r2SCAN gives RuO(PO4) in C2/c a density of 4.17 g/cm³, an energy above competing phases of -25 meV/atom and a cohesive energy of 5.08 eV/atom.